Computed values

formula  space group  system  theory  result
VTa2NbC4  P4/mmm  -  mBEEF  density of states within about 0.2 eV of the Fermi energy 0.423 states/eV per atom
B2 PdIn  -  -  HSE06  density of states within about 0.2 eV of the Fermi energy 0.264 states/eV per atom; mean Fermi speed 13.00 10⁵ m/s
Zr2Al  P-62m  -  PBEsol  density of states within about 0.2 eV of the Fermi energy 0.884 states/eV per atom
HfPd2Ag  I4/mmm  -  PBEsol  density of states within about 0.2 eV of the Fermi energy 0.356 states/eV per atom; mean Fermi speed 5.654 10⁵ m/s; G_Hill 73.52 GPa; Young's modulus E in the Hill approximation 194.1 GPa; second-order elastic constant C11 234.9 GPa; second-order elastic constant C12 149.4 GPa
Hf2TiRh  P4/mmm  on the lattice of Hf2MnRh  r2SCAN+rVV10  density of states within about 0.2 eV of the Fermi energy 1.083 states/eV per atom; mean Fermi speed 3.189 10⁵ m/s
LaRhSn3  I4mm  -  HSE06  density of states within about 0.2 eV of the Fermi energy 0.286 states/eV per atom
BaPdRhGe2  I-4m2  -  PBEsol  density of states within about 0.2 eV of the Fermi energy 0.654 states/eV per atom; G_Hill 22.90 GPa; Young's modulus E in the Hill approximation 61.00 GPa; second-order elastic constant C11 111.1 GPa; second-order elastic constant C12 44.55 GPa; second-order elastic constant C13 58.85 GPa
WIr2Cu  I4/mmm  -  vdW-DF2  density of states within about 0.2 eV of the Fermi energy 0.426 states/eV per atom; mean Fermi speed 5.969 10⁵ m/s
Cr4In  I4/m  -  LDA  density of states within about 0.2 eV of the Fermi energy 0.862 states/eV per atom
MgTiCuZn  F-43m  at 20 GPa  HSE06  density of states within about 0.2 eV of the Fermi energy 0.374 states/eV per atom; mean Fermi speed 5.909 10⁵ m/s
Nb4N2SnS  P-6m2  -  PBEsol  density of states within about 0.2 eV of the Fermi energy 0.683 states/eV per atom; G_Hill 54.55 GPa; Young's modulus E in the Hill approximation 149.1 GPa; second-order elastic constant C11 224.3 GPa; second-order elastic constant C12 145.4 GPa; second-order elastic constant C13 167.8 GPa
Sc4Pt3  R-3m  -  r2SCAN  density of states within about 0.2 eV of the Fermi energy 0.493 states/eV per atom
MgSn8  I4/mmm  -  WC  density of states within about 0.2 eV of the Fermi energy 0.517 states/eV per atom
V2GeO  R3m  -  r2SCAN-L  density of states within about 0.2 eV of the Fermi energy 1.007 states/eV per atom; mean Fermi speed 1.679 10⁵ m/s
NbWB2  Pmc2_1  -  HISS  density of states within about 0.2 eV of the Fermi energy 0.288 states/eV per atom
Ba2TiCuN  P4/mmm  -  HSEsol  density of states within about 0.2 eV of the Fermi energy 0.348 states/eV per atom
CuAl5  Pmmm  -  mBEEF  density of states within about 0.2 eV of the Fermi energy 0.325 states/eV per atom
Ca2YS3  P-3m1  -  PBEsol+SOC  density of states within about 0.2 eV of the Fermi energy 0.215 states/eV per atom
NbAuAl2  P4/mmm  -2% biaxial strain in the (100) plane  r2SCAN+SOC  density of states within about 0.2 eV of the Fermi energy 0.325 states/eV per atom; mean Fermi speed 4.943 10⁵ m/s; strain energy 10.00 meV/atom; mean in-plane stress (negative in compression) -5.085 GPa
In2Pd3Zn  P4/mmm  -  r2SCAN  density of states within about 0.2 eV of the Fermi energy 0.331 states/eV per atom; intraband plasma frequency ω_p (isotropic average) 7.104 eV; Drude plasma frequency for light polarized in the basal plane 7.331 eV; intraband plasma energy for polarisation parallel to the c axis 6.626 eV; ρ_0λ averaged over transport directions 9.890 10⁻¹⁶ Ω m²; ρ_0λ within the basal plane 9.028 10⁻¹⁶ Ω m²
LaCoNiAs2  I-4m2  -1% uniaxial strain along [001]  HSE06  density of states within about 0.2 eV of the Fermi energy 0.360 states/eV per atom; spin polarization near the Fermi level 1.31 %; highest spin magnetic moment among all atomic sites 1.865 Bohr magnetons
VRu2Cd  Fm-3m  at 10 GPa  PBEsol  density of states within about 0.2 eV of the Fermi energy 1.104 states/eV per atom; mean Fermi speed 2.659 10⁵ m/s
Hg2SSe  I4_1/amd  at 2 GPa  PBEsol+D3(BJ)  density of states within about 0.2 eV of the Fermi energy 0.485 states/eV per atom
TaNi2Si2  I4/mmm  -  LDA  density of states within about 0.2 eV of the Fermi energy 0.475 states/eV per atom